First-principles data

| Formula | Space group | measured | Method | Energy of formation [eV/atom] |
|---|---|---|---|---|
| KLiSc2Te4 | Cmcm | - | r2SCAN+rVV10 | -1.37 |
| BaLaPd2 | P2_1/m | - | DFT (r2SCAN) | -0.72 |
| Co4PtB3 | I4/mcm | - | DFT (r2SCAN) | -0.04 |
| Mg8Cd8Zn16GeTe31 | Cm | - | HSEsol | -0.61 |
| barium diselenide | P6_3/mmc | - | HSE06+D3 | -1.41 |
| GaAl3O6 | R3 | - | DFT (r2SCAN) | -2.99 |
| Mn2Co5Ir13 | P3m1 | - | DFT (r2SCAN) | -0.03 |
| LuPuO4 | R-3m | - | DFT (r2SCAN) | -3.48 |
| zinc tetrafluoroberyllate | I4_1/a | - | DFT (r2SCAN) | -2.97 |
| GaTaW8Se3S15 | P-3m1 | - | r2SCAN+rVV10 | -0.85 |
| CaGd2BeAl2Si2O12 | I4_1/acd | - | hybrid DFT (HSE06) | -3.14 |
| Na6HgTe3 | I4/mmm | - | r2SCAN+rVV10 | -0.97 |
| RaCo2F6 | Fm-3m | - | hybrid DFT (HSE06) | -2.96 |
| Cu2SbS | P-3m1 | - | DFT (r2SCAN) | 0.02 |
| NaGdRu3Si3 | P4/nmm | - | DFT (r2SCAN) | -0.74 |
| In3Hf6N4 | P-6m2 | - | DFT (r2SCAN) | -1.15 |
| double perovskite Sr2InTaO6 | - | - | hybrid DFT (HSE06) | -2.77 |
| HgPdF6 | R-3 | - | r2SCAN+rVV10 | -1.56 |
| zinc oxide | P6cc | ZnO (P63mc): formation enthalpy -348.28 kJ/mol, or -1.8048 eV/atom (298.15 K) | hybrid DFT (HSE06) | -1.44 |
| Y3Sc2Sn3 | P6_3/mcm | - | DFT (r2SCAN) | -0.84 |
| Al2BN3 | Cmc2_1 | - | DFT (r2SCAN) | -1.36 |
| Ta3V2BeSi3 | Pnma | - | DFT (r2SCAN) | -0.56 |
| Rb2KZr2I7 | C2/c | - | r2SCAN+rVV10 | -1.33 |
| Sc3Co | Pnma | - | DFT (r2SCAN) | -0.13 |
| magnesium tin nitride | Fd-3m | - | r2SCAN+rVV10 | -0.52 |
| HgAl2SiSe4S2 | P-4 | - | r2SCAN+rVV10 | -0.71 |
| KHf2Au3Ga3 | P-6m2 | - | DFT (r2SCAN) | -0.49 |
| Hf5C3Bi2 | I4/mmm | - | DFT (r2SCAN) | -0.70 |
| Li3Ga3As4O12 | P2_12_12 | - | DFT (r2SCAN) | -1.77 |
| Ni5OF8 | P-1 | - | r2SCAN+U | -2.09 |
| Ca3SiO | R-3m | - | hybrid DFT (HSE06) | -1.47 |
| Pr4N2F | R-3m | - | DFT (PBEsol) | -1.54 |